Calculated properties

Task: estimate the r2SCAN result for Tm3Ir4Ge13 (Pm-3n).
Answer: volume per atom 17.8 Å3/atom

Q: What does r2SCAN+rVV10 give for LiAgTeCl6 (P-31c)?
A: The volume per atom is 23.8 Å3/atom.